DFT results

## Cd₄HgSe₂Te₃ [R3m]
GAM results
formation energy: -0.36 eV/atom

## Cs₂SH₂Br₄ [I4/mmm]
DFT-PBEsol results
remark: without LO-TO splitting
highest zone-center phonon frequency: 1494 cm-1

## C4H5F3O3 [P-1], at 6 GPa
HSE06+BSE results
binding energy of the lowest direct exciton: 3.597 eV
energy of the lowest bright exciton: 5.513 eV
refractive index at 589 nm with excitons: 1.646

## In₄Te₂SeS [R3m]
rVV10 results
volume: 32.8 Å³/atom